DFT results

## monoclinic TiTa₂Mo₄ (space group C2/m, monoclinic)
EAM (force field) results
remark: without LO-TO splitting
highest phonon wavenumber at q = 0 (without LO–TO splitting): 273 cm-1